First-principles data

Compound, Symmetry, Method, Effective mass of electrons [m0]
Sr2SeI2, "P-3m1, no. 164", rev-vdW-DF2, 0.55